Simulation summary

| compound | symmetry | functional | remark | result |
|---|---|---|---|---|
| Sc5C3As | Cmcm, orthorhombic | r2SCAN meta-GGA | the magnetic order is undecided | largest atomic moment 0.16 μB; magnetisation 0.00 T; size of the spin polarisation at Fermi level 0.00 %; lead of parallel spins over the best other order -1 meV per magnetic atom |
| RbTlFeCrVO5(PO4) | C2/m, monoclinic | r2SCAN meta-GGA | - | largest atomic moment 3.85 μB; magnetisation 0.00 T; lead of parallel spins over the best other order -53 meV per magnetic atom |
| Ni2MoS5 | P3m1, trigonal | r²SCAN+rVV10 | the magnetic order is undecided | largest atomic moment 0.83 μB; magnetisation 0.03 T; size of the spin polarisation at Fermi level 24 %; lead of parallel spins over the best other order 0.0 meV per magnetic atom |
| Ru2VSi | Fm-3m, cubic | r2SCAN meta-GGA | the magnetic order is undecided | largest atomic moment 0.94 μB; magnetisation 0.00 T; size of the spin polarisation at Fermi level 0.00 %; lead of parallel spins over the best other order -3 meV per magnetic atom |